amorphous TiO2 film surface with an areal OH density of 4.1/nm², reaction O-H* + Ru(EtCp)2 → O-Ru(EtCp)* + EtCpH (Ru(EtCp)2 = bis(ethylcyclopentadienyl)ruthenium) at a full inhibitor layer of butylphosphonic acid (bound by BuPO3H2 + OH* → PC4H10O3* + H2O; 3.4 per nm²), supercell area of 1.46 nm² / rev-vdW-DF2//r2SCAN+rVV10 (remark: not checked against measurements; from a constrained structure, not a true saddle; its electronic state is in doubt; one patch of a glass that a learned potential made) / apparent barrier (transition state vs. separated reactants): 8.21 eV / activation barrier from the adsorbed state: 9.03 eV / E_TS(inhibited) − E_TS(uninhibited), each at its best site: 7.76 eV
amorphous InGaZnO4 film surface with an areal OH density of 6.9/nm², reaction Ru(tmm)(CO)3 → Ru(tmm)(CO)2* + CO (Ru(tmm)(CO)3 = tricarbonyl(trimethylenemethane)ruthenium) at a full inhibitor layer of (dimethylamino)trimethylsilane (bound by SiMe3(NMe2) + H* → SiC3H9* + C2H7N; 3.4 per nm²), less one molecule per cell,, supercell area of 1.16 nm² / rev-vdW-DF2//r2SCAN+rVV10 (remark: not checked against measurements; from a constrained structure, not a true saddle; one patch of a glass that a learned potential made; the slab has a lower form) / apparent barrier (transition state vs. separated reactants): 2.05 eV / activation barrier from the adsorbed state: 2.52 eV / E_TS(inhibited) − E_TS(uninhibited), each at its best site: 1.12 eV
model SiOCH: methylated a-SiO2, 2.8 Si-CH3 nm⁻², 1.4 OH nm⁻², reaction C-H* + RuO4 → C-(RuO4·H)* at a full inhibitor layer of methanesulfonic acid (bound by MeSO3H + OH* → CH3SO3* + H2O; 0.7 per nm²), supercell area of 1.45 nm² / optB88-vdW//r2SCAN+rVV10 (remark: not checked against measurements; one patch of a glass that a learned potential made; the slab may have a lower form) / apparent barrier (transition state vs. separated reactants): 0.74 eV / activation barrier from the adsorbed state: 1.35 eV / E_TS(inhibited) − E_TS(uninhibited), each at its best site: 0.06 eV / energy change of reaction from isolated reactants to adsorbed products: -0.59 eV
hydroxylated m-ZrO2(-111) with 4.5 bridging OH/nm², reaction O-H* + Mo(NtBu)2(NMe2)2 → O-Mo(NtBu)(NHtBu)(NMe2)2* (Mo(NtBu)2(NMe2)2 = bis(tert-butylimido)bis(dimethylamido)molybdenum), supercell area of 1.33 nm² / optB88-vdW//r2SCAN+rVV10 (remark: r2SCAN+rVV10 missed its lab check on barriers) / apparent barrier (transition state vs. separated reactants): -1.81 eV
organosilicate glass (SiCOH) with one methyl group to three Si (modelled as Si30C10O55H30), reaction Si-O + HCl → Si-Cl + H-O of one molecule with one Si-O bond, at one 1.63 Å bond picked as typical, with the attacked Si bonded to 3 O and 1 C, and the leaving O to 2 Si at an angle of 144° to the bond / r2SCAN+rVV10 (remark: barely checked against measurements; the glass is a bond-switching model; probably about 0.2 eV too low, to judge by coupled cluster on molecules; the highest of 2 saddles) / E_TS (vs. free gas + empty glass): 1.66 eV / activation energy E_a from the lowest-energy pre-reaction state at the bond: 1.37 eV
Mo (110), bare, reaction Mo(NtBu)2(NMe2)2 → Mo(NtBu)(NMe2)2* + NtBu* (Mo(NtBu)2(NMe2)2 = bis(tert-butylimido)bis(dimethylamido)molybdenum) at a full inhibitor layer of butanal (bound by butanal → C4H7O* + ½ H2; 5.9 per nm²), less one molecule per cell,, supercell area of 1.54 nm² / rev-vdW-DF2//r2SCAN+rVV10 (remark: not checked against measurements; a structure isn't fully relaxed; a surface atom is drawn up, over an unknown barrier; from a constrained structure, not a true saddle; its electronic state is in doubt) / apparent barrier (transition state vs. separated reactants): 6.24 eV / activation barrier from the adsorbed state: 6.87 eV / E_TS(inhibited) − E_TS(uninhibited), each at its best site: 10.44 eV
Ru (0001), bare, reaction RuCp2 → C10H9Ru* + H* (by C-H scission; RuCp2 = bis(cyclopentadienyl)ruthenium) at a full inhibitor layer of aniline (bound by aniline → C6H6N* + ½ H2; 1.9 per nm²), supercell area of 1.57 nm² / optB88-vdW//r2SCAN+rVV10 (remark: not checked against measurements) / apparent barrier (transition state vs. separated reactants): -0.29 eV / activation barrier from the adsorbed state: 0.68 eV / E_TS(inhibited) − E_TS(uninhibited), each at its best site: 1.27 eV / energy change of reaction from isolated reactants to adsorbed products: -1.00 eV
amorphous Si3N4, surface groups: 4.3 NH2/nm² + 4.3 NH/nm², reaction [C11H19O2]* + MoO2Cl2 → Cl* + [C11H19O2]MoO2Cl at a full inhibitor layer of 2,2,6,6-tetramethyl-3,5-heptanedione (enol) (bound by Hthd + NH2* → C11H19O2* + NH3; 1.7 per nm²), less one molecule per cell,, supercell area of 1.16 nm² / rev-vdW-DF2//r2SCAN+rVV10 (remark: not checked against measurements; its edge-sharing tetrahedra may be unusually reactive; one patch of a glass that a learned potential made; the reference layer relaxed to a lower form; the slab has a lower form) / apparent barrier (transition state vs. separated reactants): 1.78 eV / activation barrier from the adsorbed state: 2.70 eV / energy change of reaction from isolated reactants to adsorbed products: -1.04 eV / ΔE_rxn (separated reactants → separated products): -0.01 eV